Calculated properties

When the (100) face of TiPtSi2 in Pmn2_1 (film thickness 10.0 Å) is calculated with r2SCAN meta-GGA (remark: doubtful: the reference from which the result counts may be unsound), the E_surf is 1.10 J m⁻².
We ran HSE06 hybrid DFT on the (11-20) face of TiCu2Al4 in R3m (film thickness 5.6 Å) (remark: doubtful: it includes the strain energy of another functional's geometry) and found that its E_surf is 1.23 J m⁻².
We ran DFT-LDA on the (110) face of LiTaCoAl in F-43m (film thickness 8.3 Å) (remark: doubtful: it includes the strain energy of another functional's geometry) and found that its E_surf is 2.44 J m⁻².
When the (101) surface of Rh5Zn4Si in P4/mmm (5.8 Å film) is calculated with r2SCAN meta-GGA, the E_surf is 2.15 J m⁻².
We ran MS-PBEl on the (110) face of Ti8Ta in I4/mmm (film thickness 12.2 Å) (remark: doubtful: it includes the strain energy of another functional's geometry) and found that its E_surf is 1.74 J m⁻².
When the (10-10) face of Ni3In in P6_3/mmc (film thickness 4.6 Å) is calculated with PET-OMat-S (machine-learned potential), the E_surf is 1.26 J m⁻².
When the (110) face of magnesium germanium nitride in I-42d (film thickness 10.0 Å) is calculated with rev-vdW-DF2 (remark: doubtful: it includes the strain energy of another functional's geometry), the E_surf is 1.97 J m⁻².
We ran HSE06 hybrid DFT on the (11-20) face of InAu2Sb in R-3m (film thickness 8.3 Å) (remark: doubtful: it includes the strain energy of another functional's geometry) and found that its E_surf is 0.44 J m⁻².